Simulation summary

Within DFT (r2SCAN), V5Mo5Cr2 (space group C2/m) is found to have a PDOS(EF) of vanadium 3d orbitals per eV per atom of V of 0.72, a PDOS(EF) of molybdenum 4d orbitals per eV per atom of Mo of 0.33 and a PDOS(EF) of chromium 3d orbitals per eV per atom of Cr of 0.59.
Within DFT (r2SCAN), NiYP (space group No. 194) is found to have a PDOS(EF) of yttrium 4d orbitals per eV per atom of Y of 0.86, a PDOS(EF) of nickel 3d orbitals per eV per atom of Ni of 0.33 and a PDOS(EF) of phosphorus 3p orbitals per eV per atom of P of 0.17.
Y₁₀B₂Br₁₅ (space group No. 2) was studied in r2SCAN+rVV10, where its PDOS(EF) of yttrium 4d orbitals per eV per atom of Y equals 0.76, its PDOS(EF) of boron 2p orbitals per eV per atom of B equals 0.021 and its PDOS(EF) of bromine 4p orbitals per eV per atom of Br equals 0.029.
CaGaF6 (space group Fm-3m) was studied in DFT (r2SCAN), where its PDOS(EF) of calcium 3d orbitals per eV per atom of Ca equals 0.016, its PDOS(EF) of gallium 4s orbitals per eV per atom of Ga equals 0.00, its PDOS(EF) of gallium 4p orbitals per eV per atom of Ga equals 0.005 and its PDOS(EF) of fluorine 2p orbitals per eV per atom of F equals 1.43.
Within DFT (r2SCAN), SnGaAg₂S₄ (space group No. 82) is found to have a PDOS(EF) of silver 4d orbitals per eV per atom of Ag of 0.039, a PDOS(EF) of gallium 4s orbitals per eV per atom of Ga of 0.013, a PDOS(EF) of gallium 4p orbitals per eV per atom of Ga of 0.049, a PDOS(EF) of tin 5s orbitals per eV per atom of Sn of 0.52, a PDOS(EF) of tin 5p orbitals per eV per atom of Sn of 0.005 and a PDOS(EF) of sulfur 3p orbitals per eV per atom of S of 0.28.
Au₄Ag₄Ca (space group No. 139) was studied in DFT (r2SCAN), where its PDOS(EF) of calcium 3d orbitals per eV per atom of Ca equals 0.30, its PDOS(EF) of silver 4d orbitals per eV per atom of Ag equals 0.045 and its PDOS(EF) of gold 5d orbitals per eV per atom of Au equals 0.064.
GaAuPd₂Sc₄ (space group No. 166) was studied in DFT (r2SCAN), where its PDOS(EF) of scandium 3d orbitals per eV per atom of Sc equals 0.75, its PDOS(EF) of palladium 4d orbitals per eV per atom of Pd equals 0.21, its PDOS(EF) of gold 5d orbitals per eV per atom of Au equals 0.075, its PDOS(EF) of gallium 4s orbitals per eV per atom of Ga equals 0.034 and its PDOS(EF) of gallium 4p orbitals per eV per atom of Ga equals 0.33.
Within DFT (r2SCAN), Sn₇Co₂Ca₃ (space group No. 65) is found to have a PDOS(EF) of calcium 3d orbitals per eV per atom of Ca of 0.32, a PDOS(EF) of cobalt 3d orbitals per eV per atom of Co of 1.23, a PDOS(EF) of tin 5s orbitals per eV per atom of Sn of 0.085 and a PDOS(EF) of tin 5p orbitals per eV per atom of Sn of 0.40.